{"compound": "CaBe2N2", "space_group": "P-3m1", "method": "an independent-particle absorption spectrum (r2SCAN, shifted to HSE06's gap)", "IPA optical dielectric constant": 4.80, "independent-particle birefringence Δn in the long-wavelength limit": 0.108, "static refractive index in the independent-particle approximation": 2.19, "Abbe no.": 26.7, "polarization-dependent absorption edge shift [eV]": 0.27, "theoretical offset of the absorption edge above Eg [eV]": 1.15}
{"compound": "HfNaK3Te4", "space_group": "Pnma", "method": "r2SCAN+rVV10 with independent particles and HSE06's gap", "IPA optical dielectric constant": 4.75, "Abbe no.": 7.2, "polarization-dependent absorption edge shift [eV]": 0.18, "theoretical maximum solar cell efficiency for a film 500 nm thick [%]": 3.8, "α(589 nm) [per μm]": 0.00}
{"compound": "SrBaNI", "space_group": "R-3m", "method": "an independent-particle absorption spectrum (r2SCAN+rVV10, shifted to HSE06's gap)", "IPA optical dielectric constant": 5.12, "independent-particle birefringence Δn in the long-wavelength limit": 0.045, "static refractive index in the independent-particle approximation": 2.26, "polarization-dependent absorption edge shift [eV]": 0.25, "theoretical offset of the absorption edge above Eg [eV]": 0.57}
{"compound": "Mg2ZnBN3", "space_group": "Pmmm", "method": "r2SCAN+rVV10 with independent particles and HSE06's gap", "IPA optical dielectric constant": 3.99, "polarization-dependent absorption edge shift [eV]": 1.38, "theoretical maximum solar cell efficiency for a film 500 nm thick [%]": 4.0, "α(589 nm) [per μm]": 0.00}
{"compound": "In2TeSe2", "space_group": "I41md", "method": "r2SCAN+rVV10 with independent particles and r2SCAN+rVV10's gap", "IPA optical dielectric constant": 6.78, "polarization-dependent absorption edge shift [eV]": 0.50}
{"compound": "TiAlLiO4", "space_group": "P4122", "method": "r2SCAN with independent particles and G0W0's gap", "IPA optical dielectric constant": 3.63, "Abbe no.": 38.9, "polarization-dependent absorption edge shift [eV]": 0.10, "α(230 nm) [per μm]": 0.00}
{"compound": "NbS2Cl2", "space_group": "C2/m", "method": "r2SCAN+rVV10 with independent particles and r2SCAN+rVV10's gap", "IPA optical dielectric constant": 6.55}
{"compound": "BaMg2P2", "space_group": "P-3m1", "method": "an independent-particle absorption spectrum (r2SCAN, shifted to HSE06's gap)", "IPA optical dielectric constant": 7.07, "independent-particle birefringence Δn in the long-wavelength limit": 0.059, "static refractive index in the independent-particle approximation": 2.66, "polarization-dependent absorption edge shift [eV]": 0.00, "theoretical offset of the absorption edge above Eg [eV]": 0.71}
{"compound": "BeK2Te2", "space_group": "Ibam", "method": "an independent-particle absorption spectrum (r2SCAN+rVV10, shifted to HSE06's gap)", "IPA optical dielectric constant": 4.65, "Abbe no.": 13.2, "polarization-dependent absorption edge shift [eV]": 0.27, "theoretical offset of the absorption edge above Eg [eV]": 0.19}
{"compound": "ZnRbSb", "space_group": "P63/mmc", "method": "r2SCAN+rVV10 with independent particles and HSE06's gap", "IPA optical dielectric constant": 8.74, "polarization-dependent absorption edge shift [eV]": 1.20, "theoretical maximum solar cell efficiency for a film 500 nm thick [%]": 32.1, "α(589 nm) [per μm]": 9.93}
{"compound": "Ti4Nb2O13", "space_group": "C2/c", "method": "r2SCAN with independent particles and HSE06's gap", "IPA optical dielectric constant": 5.67, "Abbe no.": 18.4, "polarization-dependent absorption edge shift [eV]": 0.20, "α(589 nm) [per μm]": 0.00}
{"compound": "CdSiSe2S", "space_group": "C2/m", "method": "r2SCAN with independent particles and HSE06's gap", "IPA optical dielectric constant": 5.44, "Abbe no.": 14.0, "polarization-dependent absorption edge shift [eV]": 0.27, "theoretical maximum solar cell efficiency for a film 500 nm thick [%]": 1.1, "α(589 nm) [per μm]": 0.00}